* Mo-doped SnO2 (P42/mnm, 3.12% of Sn sites substituted, 8.6×10²⁰ cm⁻³), neutral dopants in a periodic supercell, undoped r2SCAN lattice parameters: r2SCAN (remark: not checked against measurements) mean lattice strain Δa/a on cell relaxation -0.031 %, Δc/c upon cell relaxation 0.035 %, fractional change in lattice spacing normal to c if the supercell were relaxed -0.064 %, doping-induced linear strain coefficient β (ε = βN) -0.36 Å^3, calculated lattice-strain contribution to the doping-induced band gap change 0.008 eV
* B-substituted SiGe (F-43m, 1.56% B occupancy on the Ge site, 3.7×10²⁰ cm⁻³), ordered alloy phase, periodic dopants in the neutral charge state, lattice vectors of the r2SCAN-relaxed undoped host: r2SCAN (remark: not checked against measurements) mean lattice strain Δa/a on cell relaxation -0.263 %, doping-induced linear strain coefficient β (ε = βN) -7.18 Å^3, calculated lattice-strain contribution to the doping-induced band gap change -0.012 eV